DFT results

scalar-relativistic r2SCAN run on Na–Sn pair (neutral atoms, isolated), lowest electronic state found finished: E_HOMO at R = 0.25 Å = -1.46 eV, E_HOMO at R = 0.3 Å = -3.85 eV, E_HOMO at R = 0.35 Å = -6.04 eV, E_HOMO at R = 0.4 Å = -6.37 eV, E_HOMO at R = 0.45 Å = -5.83 eV, E_HOMO at R = 0.5 Å = -5.29 eV
DD-RSH-CAM run on wurtzite CdSe (space group P63mc), Sb on Cd's site (remark: spin-orbit coupling matters here, and is left out; a charge may not be stable) finished: (+3/+2) charge transition level above the VBM = 0.21 eV, (+3/+2) charge transition level below the CBM = 1.90 eV
r2SCAN ΔSCF on r2SCAN+rVV10 geometries run on α-cristobalite SiO2(101) with 4.9 single silanols per nm², C atom (in C8H21HfO4; bonded to 2 H, O and C; C-O 1.42 Å, C-C 1.51 Å; one of 3 alike) of reacted Hf(OEt)4 (turned into C8H21HfO4 (with H from the slab, on O)), coverage 0.61 per nm² (remark: its lab check passed, but had no case like this; other products may be lower) finished: C 1s XPS peak position on a binding-energy scale zeroed at the adsorbate-free surface's vacuum level and calibrated with one measured line = 291.35 eV
hybrid DFT (HSE06) run on vacant O site with 2 additional F near the a-SiO₂/a-InGaZnO₄ interface (model #2), 0.5 Å into the amorphous InGaZnO4 from interface 2 (remark: one site in one model; the defect moves or rebonds away from this site; a lower structure may be missing; not checked against measurements) finished: E_b (positive = bound) vs. 2 isolated interstitial F atoms 5.4 Å into a-SiO₂, E_F at the VBM of a-InGaZnO₄ = 1.05 eV, E_B (bound if positive) relative to 2 separate interstitial F atoms at 5.4 Å in a-SiO₂, for E_F = E_midgap(a-InGaZnO₄) = 3.68 eV, interstitial-F binding energy (positive if bound) relative to 2 separate F_i 5.4 Å into amorphous SiO₂, Fermi energy at the a-InGaZnO₄ CBM = 5.08 eV
CCSD(T)//ωB97X-D3(BJ) run on the gas-phase dissociative ionization e⁻ + NEtMe → NEt⁺ (rearranged) + CH3 + 2 e⁻, parent molecule: ethylmethylaminyl radical (remark: not checked against measurements) finished: thermodynamic threshold energy at 0 K = 10.04 eV
optB88-vdW//r2SCAN+rVV10 run on bare W(110), reaction ethanedithiol → C2H5S2* + H* (ethanedithiol = 1,2-ethanedithiol), 1.13 nm² cell (remark: not checked against measurements) finished: reaction energy from the separated reactants to the adsorbed products = -4.13 eV
ωB97M-V/SMD//B3LYP-D4 with no outer waters run on neutral complex [Ta(NO₃)(OH)₄(H₂O)] in water, distorted octahedral, singlet, ligand bound by 1 O; ligand, in any protonation state: nitrate finished: highest occupied molecular orbital (HOMO) energy = -10.765 eV, LUMO energy level (E_LUMO, potentially a diffuse state) = 0.548 eV, continuum solvation free energy ΔG_solv = -121.2 kJ/mol, dipole moment μ = 8.96 D
ωB97X-D3(BJ) run on gaseous Fe(CO)4(CNMe)⁺, doublet, cation of: tetracarbonyl(methyl isocyanide)iron finished: Hirshfeld charge of the iron atom = 0.06 e, min. signed Hirshfeld charge on one CO ligand = 0.13 e, most positive Hirshfeld charge on a single CO ligand = 0.16 e, Hirshfeld charge on the methyl isocyanide ligand = 0.34 e, spin population (Hirshfeld) of the iron atom = 0.88, lowest spin population on any one carbonyl ligand from Hirshfeld analysis = 0.01
harmonic transition-state theory on optB88-vdW//rev-vdW-DF2 run on I loss from cyclo[C(CH₂CH₃)(SiI)CHCHCHCH]* to the surface, giving cyclo[C(CH₂CH₃)(Si)CHCHCHCH]* + I*, on Ni/Si-terminated NiSi(111) (remark: the same calculation in rev-vdW-DF2 missed its lab check on barriers; the saddle has no imaginary mode on a rigid slab; the surface itself rearranges; the barrier may be too low, as DFT didn't follow the whole path) finished: log10 of the forward rate constant in s⁻¹ at 200 °C = 10.5, log10 of the forward rate constant in s⁻¹ at 300 °C = 11.0, log10 of the forward rate constant in s⁻¹ at 400 °C = 11.4, base-10 logarithm of the per-site reverse rate constant in s⁻¹ at 300 °C and unit coverages = 5.1
DD-r2SCAN + one-dimensional multiphonon theory with HSE06 coupling run on diamond cubic Si (space group Fd-3m), interstitial Cr, net spin 5 μB at charge +1 and 4 μB at charge 0 (remark: from an extrapolated curve; near or past the s-wave limit, so it only shows fast capture; such values missed their lab check badly, and real capture can be far faster) finished: σ_n (direct multiphonon, 300 K, q = +1) = 2.1e-13 cm²
DFT (r2SCAN) run on gallium zinc oxide (amorphous, 1 Ga per 2 Zn), Zn atom (bonded to 4 O; 2.83 Å from the defect) at interstitial H (charge +1; as a hydroxyl; nearest metals Ga at 2.4 Å, Zn at 2.5 Å, Zn at 2.5 Å, Zn at 2.6 Å and Zn at 2.8 Å) (remark: such values missed their lab check; a learned potential made the glass; includes a lasting rearrangement of the glass) finished: ⁶⁷Zn quadrupole coupling constant (C_Q) = 17.6 MHz, η (EFG) = 0.26
DFT (r2SCAN) run on amorphous 1:1:2 indium-gallium-zinc oxide, O atom (bonded to 1 In, 1 Ga and 1 Zn at 1.89 to 2.06 Å), defect-free, quenched sample 6 (remark: such values missed their lab check; a learned potential made the glass) finished: oxygen-17 quadrupolar coupling C_Q = 3.57 MHz, η (EFG) = 0.39
BEEF-vdW + harmonic transition-state theory on rescaled rev-vdW-DF2 geometries and vibrations run on carbon in-diffusion at Ir(100), 1.7 C atoms/nm², from its most stable site on the surface to that up to 2.15 Å deep (remark: the real surface reconstructs, unlike this one) finished: log10 k (k in s⁻¹) at 200 °C = -13.3, log10 k (k in s⁻¹) at 300 °C = -8.8, log10 k (k in s⁻¹) at 400 °C = -5.5
DFT (r2SCAN) run on amorphous 1:1:4 indium-gallium-zinc oxide, O atom (bonded to 1 In, 1 Ga and 2 Zn at 1.82 to 2.53 Å), defect-free, quenched sample 4 (remark: such values missed their lab check; a learned potential made the glass) finished: oxygen-17 quadrupolar coupling C_Q = -3.56 MHz, η (EFG) = 0.88
transition-state theory on rev-vdW-DF2//r2SCAN+rVV10 run on amorphous HfO₂ film surface with an areal OH density of 6.7/nm², reaction O-H* + Hf(NMe2)4 → O-Hf(NMe2)3* + HNMe2 (Hf(NMe2)4 = tetrakis(dimethylamido)hafnium) at a full inhibitor layer of (diethylamino)trimethylsilane (bound by SiMe3(NEt2) + H* → SiC3H9* + C4H11N; 2.5 per nm²), less one molecule per cell,, 1.19 nm² cell, gas at 10 Pa (remark: not checked against measurements; from a constrained structure, not a true saddle; includes a rearrangement of the surface; one patch of a glass that a learned potential made; the top may be a constrained point on the way into the layer; with estimated vibrations) finished: log10 of the net rate per site in s⁻¹ at 150 °C, ignoring competing reactions = 1.0, log10 of the net rate per site in s⁻¹ at 250 °C, ignoring competing reactions = -0.2, log10 of the net rate per site in s⁻¹ at 350 °C, ignoring competing reactions = -1.1
LDA on PBEsol geometries run on Mo (space group #229), Al randomly substituted for Mo, 3.0 per 100 lattice sites finished: density of states at the Fermi level = 0.56 states/(eV atom)